NH$_2$/NH-terminated β-Si$_3$N$_4$(10-10) (4.5/4.5 per nm²) after swapping 3.0 NH$_2$ per nm² for F, cell area 1.32 nm²
functional: r2SCAN+rVV10
number of broken back bonds in the cell: 0